[DFT-r2SCAN] HfGeSe (P4/nmm, tetragonal): electronic density of states N(E_F) with SO coupling = 0.10 per eV per atom
[r2SCAN+U] BiWO2 (R-3m, rhombohedral), neutral missing O atom, in the oxygen-rich limit: defect formation energy (no ionic relaxation) = 4.79 eV, net magnetic moment change Δμ = 0.3 μB
[DD-RSH-CAM] Zn2TeSe (P3m1), interstitial H: transition level ε(−/+) measured from the VBM = 1.12 eV, transition level ε(−/+) measured down from the CBM = 0.84 eV
[r2SCAN+U] MnF3 (C2/c, monoclinic), (100) facet, terminated by half a plane of F over F and Mn: F surface-atom displacement along the outward normal, referenced to the slab center = -0.06 Å